Calculated properties

DFT (PBEsol) run on Sn3Ge3Si8 (space group R3m), neutral Ge-site vacancy (site 1 of 3), supercell of 42 atoms finished: N(E) within ~0.4 eV of E_F = 0.171 states/eV per atom
r2SCAN meta-GGA run on Y3Au7Ga4 (space group P-1) finished: N(E) within ~0.4 eV of E_F = 0.452 states/eV per atom
BEEF-vdW run on Co2BaS3 (space group Cmcm), substitutional N impurity at the S site (4-fold site), site fraction 1/12 finished: N(E) within ~0.4 eV of E_F = 0.806 states/eV per atom, spin polarization ratio near the Fermi energy = -6.67 %, net spin magnetic moment per cell = 12.16 μB, largest single-site spin moment (m_max) = 1.471 μB
MS-B86bl run on Pb2InLa6 (space group P-62m) finished: N(E) within ~0.4 eV of E_F = 1.340 states/eV per atom
AM05 run on Bi2Zn2Ba (space group I4/mmm), neutral Bi-site vacancy, supercell of 25 atoms finished: N(E) within ~0.4 eV of E_F = 0.280 states/eV per atom
TM run on PtCuAl6 (space group Pmmm), Zn substituting for Al (site 1 of 3), 1 in 24 (remark: doubtful: the cell isn't fully relaxed) finished: N(E) within ~0.4 eV of E_F = 0.371 states/eV per atom
r2SCAN+SOC run on IrSrGe2 (space group C2/c), substitutional Ca impurity at the Sr site, site fraction 1/8 finished: N(E) within ~0.4 eV of E_F = 0.444 states/eV per atom
r2SCAN+D3(BJ)+SOC run on CuZr2Ge4 (space group Cmcm), substitutional Al impurity at the Ge site (site 2 of 4), 12.5% Al doping finished: N(E) within ~0.4 eV of E_F = 0.318 states/eV per atom
r2SCAN+rVV10 run on PdCo2Sc3 (space group P4/mmm), neutral Sc on the Co site, supercell of 24 atoms finished: N(E) within ~0.4 eV of E_F = 0.448 states/eV per atom, spin polarization ratio near the Fermi energy = 27.77 %, net spin magnetic moment per cell = 3.482 μB, largest single-site spin moment (m_max) = 1.267 μB
rev-vdW-DF2 run on Sn2TaS3Te2Se (space group Cm) finished: N(E) within ~0.4 eV of E_F = 0.402 states/eV per atom, energy relative to the composition-weighted average of TaSn2S3Se3 and TaSn2S3Te3 in their Cm forms = -5.516 meV atom⁻¹
AM05 run on GaAu2MgBa (space group I-4m2), substitutional In impurity at the Au site, site fraction 1/10 finished: N(E) within ~0.4 eV of E_F = 0.527 states/eV per atom
r2SCAN meta-GGA run on InTeS (space group Cmcm), substitutional Sb impurity at the Te site, site fraction 1/12 finished: N(E) within ~0.4 eV of E_F = 0.166 states/eV per atom